{"formula": "the aqueous conversion of [La(NH2OH)(H2O)7]³⁺ (dodecahedral, singlet, ligand bound by 1 O on N, protonated at amine N) to [La(NH2OH)(H2O)8]³⁺ (capped square antiprismatic, singlet, ligand bound by 1 O on NH, protonated at coordinated O on N)", "case": "balanced by liquid water; ligand, in any protonation state: hydroxylamine", "xc": "ωB97M-V/SMD//B3LYP-D4 with no outer waters", "remark": "not checked against measurements", "standard Gibbs free energy change at 25 °C [kJ/mol]": -1.5}
{"formula": "bond-cleaving attack of water, assisted by F⁻, on the Si–N bond of the Si3N4 cluster model Si(OH)₃-N(SiH₃)₂ in the aqueous phase", "case": "explicit solvation by 3 extra waters, 1 molar etchant, direct channel, not via an adduct", "xc": "ωB97M-V/SMD//B3LYP-D4", "remark": "this method missed its lab check", "electronic energy of the entrance-channel complex relative to the separated-reactant asymptote [kJ/mol]": -65.2, "electronic energy of the transition state relative to the separated reactants (Si-O forms, Si-N breaks and H transfer) [kJ/mol]": 27.5, "Eel(product complex) − Eel(separated reactants) [kJ/mol]": -82.3}
{"formula": "otherwise clean Si(001)-(2×1) with a Ge top layer", "case": "reaction GeH2* → Ge* + H2(g) (elimination from an adsorbed fragment; the group's H leaves with one of its own H atoms) bridging the two atoms of one dimer (Ge and Ge), periodic surface cell, 2.36 nm²", "xc": "transition-state theory on HSE06-D3(BJ)//r2SCAN+rVV10", "remark": "not checked against measurements; the surface rearranged as it relaxed", "log₁₀ of the first-order rate constant for barrier crossing at 400 °C, in s⁻¹": 5.3, "log₁₀ of the first-order rate constant for barrier crossing at 600 °C, in s⁻¹": 7.1, "log₁₀ of the first-order rate constant for barrier crossing at 800 °C, in s⁻¹": 8.2, "log₁₀ of the first-order rate constant for barrier crossing at 1000 °C, in s⁻¹": 9.0}
{"formula": "amorphous In-Ga mixed oxide with a molar In-to-Ga ratio of 1:5", "case": "In atom (bonded to 6 O; 3.91 Å from the defect) at an O vacancy holding one H (charge +1; as H on metal; the missing O was bonded to 3 Ga; nearest metals Ga at 1.8 Å, Ga at 1.8 Å, Ga at 2.2 Å, Ga at 3.5 Å and Ga at 3.9 Å)", "xc": "r²SCAN", "remark": "not checked against measurements; a learned potential made the glass; without the cell's charged background, about 0.2 eV higher per unit of positive charge; with the core hole its sign may differ", "initial-state In 1s core-level shift (CLS) from the mean In binding energy in the defect-free film [eV]": -0.19, "initial-state In 1s core-level binding energy shift relative to the same atom in the defect-free structure [eV]": 0.12}
{"formula": "α-cristobalite SiO₂(101) with 4.9 Q3 silanols (single Si-OH) per nm²", "case": "reaction O-SiH(NMe2)2* + O3 → O-Si(NMe2)2(OOOH)* (oxidant's insertion; following O-H* + SiH(NMe2)3 → O-SiH(NMe2)2* + HNMe2; the grafted Si is bonded to one O of the surface), periodic surface cell, 1.63 nm²", "xc": "r2SCAN+rVV10", "remark": "not checked against measurements", "binding energy before reaction (negative if bound) [eV]": -0.65, "reaction energy relative to the separated reactants [eV]": -3.82, "reaction energy relative to the separated reactants, product at the best site found [eV]": -3.89}
{"formula": "reaction Mo(C6H6)2* + O* → Mo(cyclo[CCHCHCHCHCH])(C6H6)* + OH* on Mo(110) precovered with 9.1 O per nm²", "case": "cell cross-section 1.75 nm^2", "xc": "rev-vdW-DF2", "remark": "the barrier may be far too high, as the path may not begin at the reactant's lowest pose", "TS C···H distance (bond cleavage) [Å]": 1.48, "TS H···O distance (bond formation) [Å]": 1.25, "modulus of the imaginary harmonic frequency of the transition structure on a rigid slab [1/cm]": 1427, "net charge on the adsorbate at the saddle point (Bader partitioning) [e]": -0.78, "change in forward activation energy on including zero-point energy [eV]": -0.11}
{"formula": "gas-phase oxidative addition of SiH₂Cl₂ to Ir(acac)(CO)₂ to give IrH(SiHCl₂)(acac)(CO)₂", "case": "acac: acetylacetonate", "xc": "ωB97X-D3(BJ)", "ΔS‡ (298 K, 1 bar, singlet path, vs. separated reactants) [J/(mol K)]": -172.5, "ΔE_ZPE (singlet TS minus separated reactants) [kJ/mol]": 0.5}
{"formula": "pre-reaction complex of the gas-phase oxidative addition RhCl(CO)₂ + SiH₂Cl₂ → Rh(SiH₂Cl)Cl₂(CO)₂", "case": "total electron spin 0", "xc": "ωB97M-V//ωB97X-D3(BJ)", "remark": "not checked against measurements", "enthalpy minus the summed enthalpies of the isolated reactants, all at 298 K [kJ/mol]": -81.4}
{"formula": "gaseous Si(CF3)Cl", "case": "name: chloro(trifluoromethyl)silicon", "xc": "ωB97M-V//ωB97X-D3(BJ)", "silicon 3p content of the orbital containing the added electron in the relaxed negative ion [%]": 85, "chlorine 3p content of the orbital containing the added electron in the relaxed negative ion [%]": 8, "r.m.s. radius of the attached electron's orbital in the geometry-optimised anion [Å]": 1.9}
{"formula": "[WO₂F₃(H₂O)]− in water", "case": "distorted octahedral, S = 0", "xc": "B3LYP-D4/C-PCM with no outer waters", "largest harmonic wavenumber [1/cm]": 3828}
{"formula": "reaction AlCpI2* → AlI2* + (Cp)* on Al/Rh-terminated RhAl(110)", "xc": "harmonic transition-state theory on rev-vdW-DF2", "remark": "this method missed its lab check on barriers; close to its periodic image, so may depend on the cell's size; the barrier may be far too high, as the path may not begin at the reactant's lowest pose; only an estimate, as no saddle converged", "200 °C forward rate constant, log10(k/s⁻¹)": 1.8, "300 °C forward rate constant, log10(k/s⁻¹)": 4.0, "400 °C forward rate constant, log10(k/s⁻¹)": 5.6, "log10 of the reactive sticking probability at 300 °C": 0.0}
{"formula": "monoclinic P21/c HfO₂ co-doped with Y (9.38%) and P (9.38%) on the cation sublattice", "case": "stress-free, Hf₂₆Y₃P₃O₆₄ SQS supercell, one configuration", "xc": "PBEsol", "remark": "not checked against measurements", "calculated bandgap (counting any defect levels) [eV]": 3.69}
{"formula": "InGaZnO4", "sg": "P2/m", "case": "Zn on Ga's site, with its cations ordered, in its lowest form at each charge", "xc": "DD-r2SCAN", "remark": "not checked against measurements", "ΔV_rel (q = +1, EF = EV) [Å³]": 7.6, "relaxation volume of the defect with charge +1, electron chemical potential at the CBM [Å³]": 11.3}
{"formula": "gaseous Rh(CO)(CNMe)⁺", "case": "singlet, cation of: carbonyl(methyl isocyanide)rhodium", "xc": "PBE0-D3(BJ)//ωB97X-D3(BJ)", "remark": "a ground state's spin is unsure", "electronic energy of the triplet state with respect to the singlet state [eV]": 0.04}
{"formula": "cyclo[CCCCH(O)CH]* → CCHCH(O)CC* on Ru(101̄5)", "xc": "harmonic transition-state theory on RPBE//rev-vdW-DF2", "200 °C forward rate constant, log10(k/s⁻¹)": 4.9, "300 °C forward rate constant, log10(k/s⁻¹)": 6.3, "400 °C forward rate constant, log10(k/s⁻¹)": 7.3, "300 °C reverse rate constant, log10(k/s⁻¹)": 1.1}
{"formula": "the reaction HCOOH* → CHOH* + O* on Rh(111)", "xc": "r2SCAN+rVV10//rev-vdW-DF2", "remark": "the same calculation in rev-vdW-DF2 missed its lab check; the slab's lower magnetic state isn't used", "transition-state energy relative to the adsorbed reactant [eV]": 1.04, "apparent activation energy relative to the gas-phase reactant [eV]": 0.11}
{"formula": "aqueous protolytic equilibrium [Ru(H₂O)₆]²⁺ ⇄ [Ru(OH)(H₂O)₅]⁺ + H⁺", "xc": "DLPNO-CCSD(T)/CBS//B3LYP-D4 plus ωB97M-V/SMD solvation with no outer waters and a literature proton hydration energy", "remark": "the same calculation in ωB97M-V/SMD missed its lab check; the method's mean absolute error on like measurements is 4.4 log units", "acid dissociation constant (pKa) at 25 °C": 10.1}
{"formula": "the second transition state in the aqueous cleavage of the Si-N bond of Si(OSiH3)(NH2)2-NHSiH3 (a cluster model of silicon oxynitride) by water (helped by H3PO4)", "case": "3 further explicit waters, etchant at 1 mol/L, associative path; at this point: 2 H transfers", "xc": "B3LYP-D4/C-PCM", "length of the Si–N bond to the leaving group [Å]": 1.723, "imag. freq. (abs. value) [1/cm]": 419}
{"formula": "clean cubic TaN(100) in a distorted geometry", "case": "surface Ta atom (bonded to 5 N, and to S of the adsorbate; 0.6 Å below the adsorbate-free surface's top heavy atom) beside reacted SF6 (split into F2S (on Ta) and 4 × F (on Ta)), coverage = 0.65/nm2", "xc": "r2SCAN ΔSCF on r2SCAN+rVV10 geometries", "remark": "its lab check passed, but had no case like this; the thin slab distorts; the surface is metastable, as it has a lower form; the slab is probably too thin, so it may be 0.4 eV off; its calibration, in a metal, may not carry over; other products may be lower", "Ta 4f7/2 binding energy (referenced to the Fermi level, calibrated to one measured line) [eV]": 23.68}
{"formula": "pristine (101) face of TiO₂ in the anatase structure", "case": "ordered monolayer of the thiol C11H24OS (R-SH → RS* + H*, R = 11-hydroxyundecyl, H* on a surface anion), 1-molecule cell, 2.58 molecules/nm²", "xc": "rev-vdW-DF2", "remark": "this kind of calculation missed its lab check; protons moved, so the layer isn't quite the equation's product", "monolayer thickness (top atom of the uncoated surface to top atom of the molecules, excluding H) [Å]": 8.3}
{"formula": "Si₄₀O₄₀N₁₈C₁₀H₁₄ model of amorphous SiOCN with 11 at.% hydrogen", "case": "reaction Si-N + H2O → Si-OH + H-N of one molecule with one Si-N bond, one typical site, d(Si–N) = 1.73 Å, ∠Si–N–Si = 116° and 118° to this bond, attacked Si coordination 2 O + 1 N + 1 C, leaving N coordination 3 Si", "xc": "r2SCAN+rVV10", "remark": "not checked against measurements; the glass is a bond-switching model", "ΔE(free molecule + empty glass → pre-reaction complex) [eV]": -0.61}
{"formula": "wurtzite Al0.75Sc0.25N with Zn on 8.33% of the cation sites and O on 8.33% of the anion sites", "case": "stress-free, one quasi-random Al32Sc12Zn4N44O4 cell", "xc": "LDA", "remark": "the same calculation in r2SCAN+rVV10 missed its lab check", "electromechanical coupling coefficient k_t² [%]": 20.8}
{"formula": "aqueous cleavage of the Si-O bond of Si(OH)2-O in the ring Si(OH)2O(SiH2O)4 (a cluster model of SiO2) by HF2⁻", "case": "3 extra explicit H2O, [etchant] = 1 M, associative pathway", "xc": "r2SCAN-D4/SMD//B3LYP-D4", "remark": "this method missed its lab check", "Gibbs free energy barrier at 25 °C (largest rise from the reactants or any preceding minimum) [kJ/mol]": 41.3, "lg(k/s⁻¹) per bond from Eyring theory at 25 °C and c(etchant) = 1 mol/L": 5.6}
{"formula": "BC adsorbed on Si-terminated TaSi2(10-12)", "xc": "optB88-vdW//rev-vdW-DF2", "remark": "the same calculation in rev-vdW-DF2 missed its lab check", "E_f [BH₃(g)/CH₄(g)/H₂(g) reference] [eV]": 0.46}